{"compound": "HCl on amorphous SiO2 carrying OSiMe3 and OH at 2.1 and 2.1 per nm², respectively", "system": "molecular adsorption, coverage 0.69 nm⁻²", "method": "RPA+rSE@PBEsol//r2SCAN+rVV10", "remark": "not checked against measurements; one small patch, and a learned potential made the glass; the surface is metastable, as it has a lower form", "Ead (negative values indicate attraction to the surface) [eV]": -0.36}